Simulation summary

| Formula | Symmetry | System | Functional | Remark | Result |
|---|---|---|---|---|---|
| CaYAl3O7 | #4 | - | r²SCAN | signs depend on the cell's orientation | piezoelectric stress coefficient (e34) 0.00 C/m²; piezoelectric stress coefficient (e36) 0.95 C/m² |
| La3CrWO6S3 | #176 | - | r²SCAN | without LO-TO splitting | highest zone-center phonon 770 cm-1 |
| black arsenic | - | n-type carriers | r2SCAN+SOC | The undoped crystal's own electrons and holes change the coefficient by 10 μV/K or more up to 10¹⁸ per cm³ at 300 K, up to 10¹⁹ at 600 K and up to 10²⁰ at 900 K, and the second set's often at heavier doping and lower temperature too. Those values hang on the gap, and on giving electrons and holes the same relaxation time. r2SCAN usually makes a gap too narrow. HSE06 gives these bands a gap of 0.28 eV | Seebeck coefficient at 900 K (doping 1e+18 per cm³) -61 μV/K; Seebeck coefficient at 900 K (doping 1e+19 per cm³) -98 μV/K; Seebeck coefficient at 900 K (doping 1e+20 per cm³) -174 μV/K; Seebeck coefficient at 900 K (doping 1e+21 per cm³) -102 μV/K |
| GaAlS3 | #36 | - | r2SCAN+rVV10 | - | highest phonon frequency 468 cm-1; highest longitudinal phonon frequency at gamma 468 cm-1; mean phonon frequency 254 cm-1; Debye temperature of the mean phonon frequency 488 K; widest phonon gap 0 cm-1; zero point energy 47.3 meV/atom |